Relaxed structures from a DFT study of Zr on Ta's site at the 1/2⟨111⟩ edge dislocation in Ta (Im-3m)

They can include metastable forms and reference structures, such as a clean host or a free molecule. Learned potentials proposed many of the starting structures, and made any amorphous part.

The defect in the dipole's cell (Ta413Zr), relaxed in PBEsol with the first 230 atoms held:
414
Lattice="32.7401 0 0 0.522 27.8847 -2.6796 0 0 8.0389" pbc="T T T"
Ta 11.855 17.828 -1.352
Ta 14.636 17.769 -1.359
Ta 6.124 22.392 -1.351
Ta 14.77 22.425 -1.352
Ta 9.01 22.459 -1.354
Ta 11.891 22.471 -1.352
Ta 20.839 26.683 -1.354
Ta 3.021 26.77 -1.357
Ta 6.016 26.922 -1.368
Ta 8.977 27.024 -1.365
Ta 6.289 17.736 -1.341
Ta 9.064 17.816 -1.35
Ta 17.841 26.846 -1.341
Ta 11.919 27.045 -1.347
Ta 14.866 26.98 -1.337
Ta 6.184 5.792 -0.051
Ta 9.29 5.956 -0.074
Ta 5.526 10.532 -0.064
Ta 8.22 10.731 -0.057
Ta 27.271 0.84 -0.009
Ta 24.329 0.877 -0.025
Ta 30.217 0.892 0.003
Ta 0.45 1.016 0.001
Ta 21.366 0.99 -0.026
Ta 18.372 1.148 -0.014
Ta 3.452 1.175 -0.011
Ta 6.456 1.334 -0.024
Ta 15.372 1.312 -0.002
Ta 9.433 1.44 -0.022
Ta 12.394 1.43 0
Ta 24.4 5.441 -0.013
Ta 27.278 5.415 -0.011
Ta 30.16 5.448 -0.01
Ta 0.31 5.53 -0.017
Ta 21.514 5.519 -0.007
Ta 3.221 5.647 -0.031
Ta 18.609 5.633 0.006
Ta 15.654 5.775 0.022
Ta 16.301 10.52 0.037
Ta 13.612 10.721 0.035
Ta 10.917 10.816 -0.008
Ta 8.166 15.443 -0.017
Ta 13.68 15.44 -0.005
Ta 10.923 15.487 -0.01
Ta 8.097 20.133 -0.005
Ta 13.757 20.134 -0.019
Ta 10.927 20.164 -0.012
Ta 5.075 24.625 -0.025
Ta 16.786 24.638 0.001
Ta 8.014 24.724 -0.022
Ta 13.852 24.733 -0.004
Ta 10.933 24.766 -0.014
Ta 12.561 5.95 0.053
Ta 7.46 8.271 1.176
Ta 10.058 8.4 1.231
Ta 26.304 3.124 1.326
Ta 29.222 3.143 1.336
Ta 23.382 3.18 1.318
Ta 32.152 3.226 1.341
Ta 20.44 3.291 1.316
Ta 2.375 3.358 1.334
Ta 17.459 3.445 1.331
Ta 5.379 3.523 1.317
Ta 14.437 3.62 1.349
Ta 8.407 3.675 1.308
Ta 11.422 3.705 1.332
Ta 2.052 7.918 1.29
Ta 4.8 8.064 1.252
Ta 7.261 13.045 1.297
Ta 10 13.134 1.318
Ta 15.557 17.735 1.316
Ta 7.211 17.77 1.335
Ta 9.994 17.827 1.328
Ta 12.784 17.816 1.326
Ta 7.087 22.419 1.327
Ta 15.732 22.398 1.326
Ta 9.971 22.469 1.326
Ta 12.85 22.462 1.329
Ta 1.018 26.662 1.331
Ta 4.022 26.824 1.318
Ta 18.84 26.792 1.334
Ta 15.854 26.941 1.343
Ta 7.006 26.964 1.311
Ta 9.959 27.041 1.319
Ta 12.899 27.032 1.338
Ta 17.931 8 1.388
Ta 15.235 8.176 1.435
Ta 15.479 12.982 1.357
Ta 12.756 13.113 1.352
Ta 12.629 8.385 1.503
Ta 4.202 5.692 2.644
Ta 7.202 5.856 2.614
Ta 10.363 5.958 2.646
Ta 6.424 10.602 2.617
Ta 9.121 10.777 2.63
Ta 28.251 0.848 2.677
Ta 22.357 0.944 2.652
Ta 25.311 0.855 2.658
Ta 31.204 0.927 2.684
Ta 1.449 1.067 2.677
Ta 19.371 1.094 2.661
Ta 4.454 1.229 2.664
Ta 16.371 1.258 2.674
Ta 7.45 1.376 2.654
Ta 13.385 1.398 2.68
Ta 10.42 1.453 2.664
Ta 25.359 5.426 2.667
Ta 28.238 5.42 2.67
Ta 22.477 5.488 2.669
Ta 31.122 5.47 2.668
Ta 1.277 5.566 2.659
Ta 19.581 5.592 2.681
Ta 16.645 5.724 2.694
Ta 13.601 5.907 2.734
Ta 17.199 10.456 2.713
Ta 14.51 10.66 2.716
Ta 11.815 10.803 2.696
Ta 6.336 15.366 2.664
Ta 14.595 15.405 2.675
Ta 9.084 15.467 2.664
Ta 11.843 15.481 2.672
Ta 6.216 20.083 2.682
Ta 9.04 20.15 2.671
Ta 14.699 20.112 2.657
Ta 11.871 20.161 2.666
Ta 17.771 24.595 2.679
Ta 6.058 24.664 2.655
Ta 8.988 24.746 2.66
Ta 14.828 24.707 2.678
Ta 11.906 24.763 2.67
Ta 8.321 8.349 3.827
Ta 5.696 8.124 3.917
Ta 27.276 3.122 4.009
Ta 21.424 3.248 3.995
Ta 24.357 3.154 4
Ta 30.196 3.165 4.017
Ta 0.395 3.265 4.02
Ta 3.371 3.411 4.008
Ta 18.457 3.39 4.005
Ta 6.389 3.582 3.99
Ta 15.448 3.561 4.022
Ta 9.412 3.696 3.997
Ta 12.428 3.689 4.02
Ta 2.975 7.963 3.957
Ta 10.906 8.393 4.021
Ta 5.456 12.93 3.983
Ta 16.379 12.921 4.033
Ta 8.17 13.087 3.979
Ta 10.92 13.139 4.009
Ta 13.668 13.081 4.038
Ta 8.136 17.797 4.011
Ta 10.925 17.831 4.008
Ta 13.711 17.797 4.004
Ta 5.159 22.36 4.012
Ta 8.049 22.442 4.005
Ta 13.809 22.446 4.009
Ta 16.695 22.367 4.003
Ta 10.931 22.473 4.006
Ta 2.019 26.716 4.007
Ta 19.839 26.737 4.01
Ta 5.021 26.875 3.994
Ta 16.845 26.896 4.022
Ta 7.993 26.998 3.992
Ta 10.939 27.048 4.005
Ta 13.882 27.01 4.021
Ta 18.849 7.953 4.055
Ta 16.126 8.109 4.093
Ta 13.497 8.335 4.184
Ta 26.291 0.843 5.343
Ta 23.344 0.906 5.332
Ta 20.37 1.039 5.337
Ta 17.372 1.202 5.349
Ta 5.456 1.284 5.339
Ta 8.444 1.413 5.335
Ta 26.318 5.417 5.347
Ta 29.198 5.43 5.35
Ta 23.439 5.462 5.347
Ta 32.085 5.498 5.346
Ta 2.246 5.605 5.333
Ta 5.189 5.74 5.317
Ta 8.249 5.922 5.276
Ta 4.627 10.466 5.299
Ta 7.32 10.672 5.3
Ta 10.018 10.806 5.327
Ta 7.25 15.409 5.342
Ta 10.004 15.482 5.346
Ta 12.814 20.15 5.343
Ta 15.638 20.085 5.333
Ta 9.983 20.16 5.349
Ta 4.088 24.581 5.337
Ta 7.038 24.697 5.336
Ta 9.961 24.76 5.342
Ta 29.233 0.866 5.36
Ta 32.195 0.968 5.363
Ta 2.45 1.121 5.352
Ta 11.407 1.449 5.353
Ta 14.378 1.357 5.36
Ta 20.549 5.554 5.356
Ta 17.63 5.677 5.368
Ta 14.644 5.837 5.394
Ta 11.507 5.959 5.377
Ta 15.404 10.589 5.397
Ta 12.712 10.77 5.39
Ta 15.508 15.362 5.352
Ta 12.762 15.465 5.354
Ta 7.156 20.11 5.358
Ta 15.805 24.675 5.359
Ta 12.879 24.753 5.352
Ta 9.189 8.391 6.52
Ta 3.892 8.011 6.624
Ta 6.586 8.191 6.572
Ta 25.331 3.135 6.682
Ta 28.249 3.129 6.692
Ta 22.405 3.211 6.675
Ta 31.172 3.193 6.699
Ta 1.382 3.31 6.697
Ta 19.451 3.338 6.679
Ta 4.373 3.466 6.682
Ta 16.456 3.501 6.696
Ta 7.401 3.637 6.664
Ta 10.419 3.708 6.684
Ta 13.432 3.663 6.708
Ta 19.771 7.909 6.722
Ta 6.357 12.991 6.659
Ta 14.575 13.037 6.719
Ta 9.083 13.117 6.666
Ta 11.839 13.132 6.7
Ta 17.023 8.051 6.76
Ta 14.357 8.252 6.83
Ta 11.758 8.401 6.805
Ta 25.49 17.119 -1.407
Ta 22.796 17.292 -1.402
Ta 20.105 17.49 -1.395
Ta 17.39 17.65 -1.374
Ta 23.568 22.047 -1.406
Ta 26.721 21.95 -1.376
Ta 20.579 22.21 -1.375
Ta 17.659 22.333 -1.361
Ta 26.803 26.442 -1.357
Ta 23.831 26.529 -1.363
Ta 28.201 17.085 -1.291
Ta 30.888 17.219 -1.295
Ta 0.84 17.425 -1.298
Ta 3.547 17.599 -1.322
Ta 29.961 21.971 -1.273
Ta 33.021 22.152 -1.32
Ta 3.224 22.286 -1.337
Ta 29.769 26.479 -1.339
Ta 32.756 26.607 -1.344
Ta 24.704 19.551 -0.202
Ta 22.077 19.777 -0.104
Ta 19.357 19.932 -0.062
Ta 24.495 10.088 -0.009
Ta 27.282 10.051 -0.013
Ta 30.071 10.091 -0.015
Ta 21.729 10.19 0.003
Ta 32.837 10.194 -0.028
Ta 2.827 10.345 -0.049
Ta 18.998 10.336 0.022
Ta 27.287 14.741 -0.013
Ta 24.536 14.803 -0.047
Ta 30.038 14.8 0.022
Ta 21.822 14.961 -0.04
Ta 32.754 14.958 0.016
Ta 2.712 15.146 0.002
Ta 19.125 15.145 -0.027
Ta 5.426 15.316 -0.012
Ta 16.416 15.312 -0.011
Ta 27.296 19.511 -0.019
Ta 2.493 19.928 0.04
Ta 5.279 20.051 0.008
Ta 16.573 20.053 -0.031
Ta 25.78 24.206 -0.022
Ta 28.802 24.201 -0.003
Ta 22.762 24.324 -0.028
Ta 31.824 24.309 0.007
Ta 2.1 24.48 -0.012
Ta 19.753 24.496 -0.01
Ta 32.512 19.77 0.084
Ta 29.886 19.543 0.178
Ta 26.337 7.725 1.329
Ta 29.169 7.738 1.323
Ta 23.508 7.774 1.338
Ta 31.993 7.806 1.313
Ta 26.364 12.401 1.322
Ta 29.127 12.41 1.331
Ta 23.609 12.479 1.319
Ta 31.873 12.524 1.332
Ta 20.883 12.624 1.329
Ta 1.855 12.684 1.32
Ta 18.178 12.797 1.344
Ta 4.557 12.866 1.308
Ta 26.377 17.086 1.261
Ta 23.693 17.225 1.271
Ta 21.004 17.429 1.278
Ta 18.299 17.601 1.299
Ta 24.614 21.981 1.253
Ta 27.844 21.951 1.349
Ta 21.565 22.162 1.299
Ta 4.193 22.325 1.337
Ta 18.627 22.294 1.314
Ta 27.791 26.44 1.332
Ta 24.824 26.49 1.316
Ta 30.763 26.515 1.341
Ta 21.839 26.627 1.322
Ta 20.699 7.868 1.352
Ta 29.087 17.116 1.379
Ta 31.786 17.287 1.38
Ta 1.74 17.487 1.373
Ta 4.456 17.649 1.351
Ta 31.01 22.035 1.387
Ta 1.269 22.2 1.353
Ta 25.573 19.516 2.481
Ta 22.966 19.711 2.549
Ta 1.012 10.24 2.646
Ta 3.729 10.403 2.624
Ta 25.447 14.767 2.638
Ta 22.723 14.899 2.632
Ta 20.025 15.086 2.648
Ta 20.273 19.887 2.604
Ta 17.507 20.016 2.642
Ta 23.771 24.268 2.646
Ta 25.421 10.066 2.668
Ta 28.213 10.055 2.668
Ta 30.998 10.118 2.662
Ta 22.648 10.15 2.678
Ta 19.904 10.283 2.694
Ta 28.216 14.715 2.661
Ta 30.946 14.845 2.704
Ta 0.912 15.021 2.689
Ta 3.614 15.205 2.678
Ta 17.321 15.259 2.665
Ta 0.67 19.831 2.746
Ta 3.416 19.972 2.706
Ta 26.787 24.195 2.666
Ta 29.808 24.222 2.687
Ta 20.751 24.441 2.663
Ta 32.834 24.369 2.68
Ta 3.096 24.533 2.662
Ta 28.154 19.543 2.766
Ta 30.755 19.615 2.828
Ta 24.559 17.163 3.943
Ta 25.644 21.952 3.942
Ta 27.281 7.721 4.007
Ta 0.189 7.839 3.988
Ta 21.633 7.833 4.025
Ta 24.45 7.752 4.014
Ta 30.111 7.754 4.001
Ta 24.524 12.441 3.998
Ta 27.283 12.39 4.006
Ta 30.043 12.441 4.014
Ta 21.787 12.57 4.004
Ta 32.783 12.572 4.009
Ta 2.756 12.743 3.995
Ta 19.078 12.738 4.02
Zr 27.288 17.079 4.004
Ta 21.898 17.363 3.957
Ta 2.641 17.545 4.048
Ta 19.205 17.548 3.97
Ta 5.371 17.695 4.024
Ta 16.474 17.695 3.991
Ta 22.555 22.111 3.97
Ta 32.028 22.1 4.049
Ta 2.25 22.244 4.028
Ta 19.6 22.253 3.989
Ta 25.814 26.46 3.997
Ta 28.779 26.452 4.018
Ta 22.837 26.575 3.998
Ta 31.757 26.558 4.019
Ta 30.021 17.16 4.071
Ta 32.685 17.359 4.06
Ta 28.932 21.949 4.072
Ta 26.437 19.542 5.237
Ta 23.836 19.624 5.192
Ta 26.351 10.054 5.346
Ta 29.144 10.068 5.347
Ta 31.919 10.154 5.337
Ta 1.921 10.29 5.319
Ta 23.628 14.847 5.31
Ta 20.924 15.022 5.325
Ta 18.225 15.203 5.338
Ta 21.179 19.837 5.271
Ta 18.434 19.976 5.311
Ta 24.775 24.23 5.328
Ta 27.795 24.193 5.349
Ta 21.754 24.384 5.337
Ta 23.568 10.114 5.353
Ta 20.814 10.234 5.368
Ta 18.097 10.394 5.388
Ta 26.357 14.716 5.352
Ta 29.127 14.764 5.375
Ta 31.852 14.896 5.382
Ta 1.811 15.085 5.366
Ta 4.518 15.263 5.352
Ta 1.576 19.881 5.414
Ta 4.345 20.013 5.375
Ta 30.813 24.256 5.372
Ta 1.099 24.425 5.354
Ta 18.759 24.547 5.355
Ta 29.015 19.513 5.529
Ta 31.623 19.701 5.471
Ta 25.392 7.736 6.691
Ta 28.225 7.726 6.685
Ta 22.568 7.801 6.701
Ta 31.053 7.778 6.677
Ta 1.123 7.876 6.66
Ta 25.439 12.41 6.681
Ta 28.202 12.4 6.689
Ta 22.694 12.523 6.681
Ta 30.958 12.479 6.694
Ta 0.949 12.627 6.684
Ta 19.978 12.68 6.694
Ta 3.657 12.804 6.671
Ta 17.278 12.858 6.708

The defect in the dipole's cell (Ta413Zr), relaxed in PBEsol with the first 232 atoms held:
414
Lattice="32.7401 0 0 0.522 27.8847 -2.6796 0 0 8.0389" pbc="T T T"
Ta 25.494 17.116 -1.394
Ta 26.711 21.93 -1.378
Ta 26.803 26.438 -1.357
Ta 23.833 26.528 -1.364
Ta 3.021 26.77 -1.357
Ta 28.187 17.083 -1.33
Ta 30.885 17.22 -1.304
Ta 0.838 17.426 -1.303
Ta 29.965 21.97 -1.281
Ta 33.022 22.151 -1.322
Ta 29.767 26.477 -1.339
Ta 32.755 26.607 -1.344
Ta 24.707 19.549 -0.19
Ta 6.184 5.792 -0.051
Ta 9.29 5.956 -0.074
Ta 5.526 10.532 -0.064
Ta 27.271 0.84 -0.009
Ta 24.329 0.877 -0.025
Ta 30.217 0.892 0.003
Ta 0.45 1.016 0.001
Ta 21.366 0.99 -0.026
Ta 3.452 1.175 -0.011
Ta 24.4 5.441 -0.013
Ta 27.278 5.415 -0.011
Ta 30.16 5.448 -0.01
Ta 0.31 5.53 -0.017
Ta 21.514 5.519 -0.007
Ta 3.221 5.647 -0.031
Ta 18.609 5.633 0.006
Ta 15.654 5.775 0.022
Ta 24.496 10.09 -0.008
Ta 27.282 10.057 -0.012
Ta 30.071 10.093 -0.016
Ta 21.73 10.191 0.004
Ta 32.836 10.195 -0.029
Ta 2.827 10.346 -0.049
Ta 18.999 10.337 0.022
Ta 27.287 14.749 -0.013
Ta 24.538 14.805 -0.042
Ta 30.036 14.803 0.017
Ta 32.749 14.962 0.012
Ta 27.296 19.495 -0.019
Ta 25.784 24.198 -0.024
Ta 28.8 24.193 -0.001
Ta 31.823 24.31 0.005
Ta 2.1 24.481 -0.013
Ta 12.561 5.95 0.053
Ta 32.509 19.768 0.077
Ta 29.882 19.544 0.167
Ta 7.46 8.271 1.176
Ta 10.058 8.4 1.231
Ta 26.304 3.124 1.326
Ta 29.222 3.143 1.336
Ta 23.382 3.18 1.318
Ta 32.152 3.226 1.341
Ta 20.44 3.291 1.316
Ta 2.375 3.358 1.334
Ta 17.459 3.445 1.331
Ta 5.379 3.523 1.317
Ta 14.437 3.62 1.349
Ta 8.407 3.675 1.308
Ta 11.422 3.705 1.332
Ta 26.337 7.727 1.329
Ta 29.168 7.74 1.324
Ta 23.509 7.775 1.338
Ta 31.992 7.807 1.313
Ta 2.052 7.918 1.29
Ta 4.8 8.064 1.252
Ta 26.363 12.407 1.323
Ta 29.122 12.422 1.332
Ta 23.611 12.481 1.321
Ta 31.87 12.525 1.331
Ta 1.853 12.686 1.319
Ta 26.391 17.084 1.301
Ta 24.613 21.978 1.26
Ta 27.791 26.436 1.332
Ta 24.826 26.488 1.315
Ta 30.761 26.514 1.341
Ta 1.018 26.662 1.331
Ta 20.7 7.869 1.353
Ta 17.931 8 1.388
Ta 15.235 8.176 1.435
Ta 29.084 17.113 1.366
Ta 31.781 17.29 1.379
Ta 1.737 17.488 1.371
Ta 27.856 21.93 1.352
Ta 31.011 22.037 1.38
Ta 1.268 22.199 1.351
Ta 12.629 8.385 1.503
Ta 25.575 19.501 2.494
Ta 4.202 5.692 2.644
Ta 7.202 5.856 2.614
Ta 10.363 5.958 2.646
Ta 1.011 10.242 2.645
Ta 3.728 10.404 2.624
Ta 6.424 10.602 2.617
Ta 25.45 14.774 2.645
Ta 23.775 24.265 2.647
Ta 28.251 0.848 2.677
Ta 22.357 0.944 2.652
Ta 25.311 0.855 2.658
Ta 31.204 0.927 2.684
Ta 1.449 1.067 2.677
Ta 4.454 1.229 2.664
Ta 25.359 5.426 2.667
Ta 28.238 5.42 2.67
Ta 22.477 5.488 2.669
Ta 31.122 5.47 2.668
Ta 1.277 5.566 2.659
Ta 19.581 5.592 2.681
Ta 16.645 5.724 2.694
Ta 13.601 5.907 2.734
Ta 25.423 10.071 2.669
Ta 28.213 10.061 2.667
Ta 30.996 10.12 2.661
Ta 22.649 10.151 2.679
Ta 19.905 10.285 2.695
Ta 28.207 14.755 2.678
Ta 30.944 14.846 2.698
Ta 0.909 15.026 2.688
Ta 0.666 19.828 2.743
Ta 26.79 24.183 2.664
Ta 29.805 24.215 2.688
Ta 32.833 24.369 2.678
Ta 28.145 19.488 2.77
Ta 30.743 19.623 2.818
Ta 8.321 8.349 3.827
Ta 5.696 8.124 3.917
Ta 25.653 21.937 3.944
Ta 27.276 3.122 4.009
Ta 21.424 3.248 3.995
Ta 24.357 3.154 4
Ta 30.196 3.165 4.017
Ta 0.395 3.265 4.02
Ta 3.371 3.411 4.008
Ta 18.457 3.39 4.005
Ta 6.389 3.582 3.99
Ta 15.448 3.561 4.022
Ta 9.412 3.696 3.997
Ta 12.428 3.689 4.02
Ta 27.281 7.724 4.008
Ta 0.189 7.84 3.988
Ta 21.633 7.833 4.026
Ta 24.45 7.754 4.015
Ta 30.111 7.757 4.001
Ta 2.975 7.963 3.957
Ta 10.906 8.393 4.021
Ta 24.526 12.447 4
Ta 27.283 12.402 4.006
Ta 30.04 12.447 4.013
Ta 21.789 12.573 4.006
Ta 32.78 12.575 4.008
Ta 2.755 12.745 3.994
Ta 27.288 17.072 4.005
Ta 24.593 17.164 3.961
Ta 32.027 22.1 4.046
Ta 28.777 26.449 4.018
Ta 25.816 26.456 3.996
Ta 22.84 26.574 3.997
Ta 31.755 26.557 4.019
Ta 2.019 26.716 4.007
Ta 18.849 7.953 4.055
Ta 16.126 8.109 4.093
Ta 29.986 17.161 4.052
Ta 32.679 17.36 4.059
Ta 28.924 21.933 4.071
Ta 13.497 8.335 4.184
Ta 26.445 19.487 5.234
Ta 26.291 0.843 5.343
Ta 23.344 0.906 5.332
Ta 20.37 1.039 5.337
Ta 26.318 5.417 5.347
Ta 29.198 5.43 5.35
Ta 23.439 5.462 5.347
Ta 32.085 5.498 5.346
Ta 2.246 5.605 5.333
Ta 5.189 5.74 5.317
Ta 8.249 5.922 5.276
Ta 26.352 10.06 5.348
Ta 29.143 10.073 5.346
Ta 31.918 10.155 5.336
Ta 1.921 10.292 5.318
Ta 4.627 10.466 5.299
Ta 23.631 14.848 5.316
Ta 26.367 14.756 5.335
Ta 24.78 24.224 5.327
Ta 29.233 0.866 5.36
Ta 32.195 0.968 5.363
Ta 2.45 1.121 5.352
Ta 20.549 5.554 5.356
Ta 17.63 5.677 5.368
Ta 14.644 5.837 5.394
Ta 11.507 5.959 5.377
Ta 23.571 10.117 5.355
Ta 20.815 10.236 5.369
Ta 29.124 14.773 5.369
Ta 31.848 14.901 5.376
Ta 1.809 15.088 5.364
Ta 27.793 24.181 5.35
Ta 30.811 24.254 5.37
Ta 1.099 24.425 5.352
Ta 29.014 19.499 5.517
Ta 31.619 19.701 5.46
Ta 9.189 8.391 6.52
Ta 3.892 8.011 6.624
Ta 6.586 8.191 6.572
Ta 25.331 3.135 6.682
Ta 28.249 3.129 6.692
Ta 22.405 3.211 6.675
Ta 31.172 3.193 6.699
Ta 1.382 3.31 6.697
Ta 19.451 3.338 6.679
Ta 4.373 3.466 6.682
Ta 16.456 3.501 6.696
Ta 7.401 3.637 6.664
Ta 10.419 3.708 6.684
Ta 13.432 3.663 6.708
Ta 25.393 7.737 6.691
Ta 28.225 7.728 6.686
Ta 22.569 7.802 6.701
Ta 31.052 7.78 6.677
Ta 1.123 7.877 6.66
Ta 19.771 7.909 6.722
Ta 25.444 12.422 6.681
Ta 28.203 12.407 6.689
Ta 22.698 12.524 6.682
Ta 30.956 12.482 6.692
Ta 0.948 12.629 6.683
Ta 3.656 12.804 6.67
Ta 17.023 8.051 6.76
Ta 14.357 8.252 6.83
Ta 11.758 8.401 6.805
Ta 22.802 17.294 -1.4
Ta 20.111 17.489 -1.392
Ta 17.396 17.647 -1.37
Ta 14.642 17.763 -1.358
Ta 23.571 22.047 -1.399
Ta 20.584 22.21 -1.372
Ta 17.667 22.335 -1.358
Ta 6.119 22.395 -1.35
Ta 9.002 22.465 -1.353
Ta 20.841 26.684 -1.353
Ta 6.014 26.924 -1.368
Ta 8.974 27.027 -1.365
Ta 3.543 17.599 -1.324
Ta 6.285 17.732 -1.341
Ta 9.059 17.812 -1.35
Ta 11.841 17.785 -1.332
Ta 3.222 22.286 -1.338
Ta 14.777 22.434 -1.35
Ta 11.875 22.517 -1.328
Ta 17.843 26.847 -1.341
Ta 14.868 26.985 -1.336
Ta 11.919 27.052 -1.349
Ta 8.219 10.73 -0.057
Ta 22.082 19.775 -0.097
Ta 19.362 19.932 -0.056
Ta 18.373 1.149 -0.014
Ta 6.455 1.335 -0.024
Ta 15.373 1.314 -0.002
Ta 9.432 1.443 -0.023
Ta 12.394 1.434 0
Ta 16.302 10.52 0.037
Ta 13.612 10.718 0.034
Ta 10.916 10.815 -0.007
Ta 21.827 14.963 -0.037
Ta 2.709 15.146 0.001
Ta 19.128 15.144 -0.025
Ta 5.422 15.314 -0.012
Ta 16.419 15.309 -0.01
Ta 8.161 15.442 -0.017
Ta 13.68 15.433 -0.005
Ta 10.919 15.474 -0.008
Ta 2.489 19.927 0.037
Ta 5.274 20.05 0.006
Ta 8.088 20.133 -0.004
Ta 13.774 20.133 0.024
Ta 16.581 20.054 -0.028
Ta 10.919 20.164 -0.017
Ta 22.765 24.324 -0.026
Ta 19.757 24.496 -0.01
Ta 5.072 24.627 -0.024
Ta 16.791 24.641 0
Ta 8.009 24.727 -0.02
Ta 13.854 24.739 -0.005
Ta 10.927 24.778 -0.011
Ta 20.884 12.625 1.33
Ta 18.18 12.797 1.345
Ta 4.555 12.865 1.307
Ta 7.26 13.044 1.298
Ta 9.999 13.133 1.319
Ta 23.697 17.224 1.28
Ta 21.009 17.428 1.283
Ta 4.452 17.648 1.349
Ta 18.307 17.598 1.302
Ta 15.563 17.73 1.317
Ta 7.205 17.767 1.334
Ta 9.989 17.823 1.329
Ta 12.785 17.808 1.327
Ta 21.569 22.162 1.302
Ta 4.189 22.325 1.336
Ta 18.636 22.296 1.315
Ta 7.08 22.422 1.326
Ta 15.739 22.403 1.327
Ta 9.965 22.474 1.326
Ta 12.851 22.468 1.329
Ta 21.842 26.627 1.321
Ta 4.021 26.825 1.319
Ta 18.842 26.793 1.334
Ta 15.855 26.944 1.342
Ta 7.004 26.966 1.312
Ta 9.957 27.043 1.321
Ta 12.899 27.036 1.339
Ta 15.48 12.981 1.357
Ta 12.756 13.107 1.351
Ta 9.12 10.777 2.63
Ta 22.728 14.902 2.639
Ta 22.972 19.708 2.56
Ta 20.279 19.886 2.607
Ta 17.516 20.017 2.641
Ta 11.854 20.161 2.623
Ta 19.373 1.095 2.661
Ta 16.373 1.261 2.674
Ta 7.449 1.378 2.654
Ta 13.385 1.401 2.68
Ta 10.419 1.454 2.664
Ta 17.2 10.455 2.713
Ta 14.51 10.659 2.715
Ta 11.814 10.8 2.696
Ta 20.03 15.084 2.65
Ta 3.612 15.205 2.676
Ta 17.327 15.258 2.665
Ta 6.335 15.365 2.665
Ta 14.6 15.392 2.672
Ta 9.081 15.465 2.664
Ta 11.843 15.474 2.673
Ta 3.413 19.972 2.704
Ta 6.212 20.083 2.678
Ta 9.033 20.15 2.669
Ta 14.708 20.111 2.662
Ta 20.756 24.442 2.665
Ta 3.095 24.533 2.662
Ta 17.777 24.598 2.678
Ta 6.056 24.665 2.656
Ta 8.984 24.749 2.661
Ta 14.835 24.72 2.675
Ta 11.905 24.769 2.67
Ta 19.08 12.738 4.021
Ta 5.455 12.929 3.983
Ta 16.381 12.919 4.033
Ta 8.169 13.087 3.979
Ta 10.918 13.134 4.009
Ta 13.668 13.075 4.038
Ta 21.906 17.364 3.96
Ta 2.638 17.546 4.044
Ta 19.211 17.544 3.973
Ta 5.367 17.693 4.023
Ta 16.482 17.692 3.992
Ta 8.132 17.795 4.008
Ta 10.92 17.825 4.008
Ta 13.725 17.753 3.984
Ta 22.56 22.111 3.974
Ta 2.248 22.244 4.026
Ta 19.607 22.256 3.99
Ta 5.156 22.362 4.011
Ta 8.044 22.444 4.003
Ta 16.705 22.373 4.002
Ta 10.925 22.482 4.005
Ta 13.829 22.492 3.986
Ta 19.842 26.738 4.01
Ta 5.019 26.876 3.995
Ta 16.849 26.9 4.023
Ta 7.992 27 3.993
Ta 13.882 27.017 4.023
Ta 10.937 27.053 4.005
Ta 23.848 19.631 5.203
Ta 17.374 1.204 5.349
Ta 5.455 1.285 5.339
Ta 8.442 1.415 5.334
Ta 7.32 10.672 5.3
Ta 10.018 10.805 5.327
Ta 20.928 15.025 5.327
Ta 18.228 15.2 5.34
Ta 7.247 15.406 5.342
Ta 10 15.476 5.346
Ta 21.187 19.834 5.275
Ta 18.447 19.977 5.313
Ta 15.688 20.088 5.335
Ta 9.932 20.164 5.347
Zr 12.815 20.155 5.343
Ta 21.759 24.385 5.339
Ta 4.086 24.582 5.337
Ta 7.033 24.7 5.336
Ta 9.956 24.767 5.342
Ta 14.378 1.359 5.359
Ta 11.406 1.452 5.353
Ta 18.098 10.394 5.388
Ta 15.405 10.588 5.397
Ta 12.712 10.767 5.389
Ta 4.516 15.261 5.351
Ta 15.511 15.356 5.352
Ta 12.762 15.453 5.354
Ta 1.573 19.88 5.41
Ta 4.341 20.013 5.373
Ta 7.143 20.11 5.357
Ta 18.765 24.55 5.355
Ta 15.811 24.683 5.359
Ta 12.879 24.762 5.352
Ta 19.981 12.681 6.695
Ta 17.28 12.857 6.709
Ta 6.356 12.99 6.658
Ta 14.576 13.032 6.719
Ta 9.08 13.115 6.666
Ta 11.839 13.125 6.699
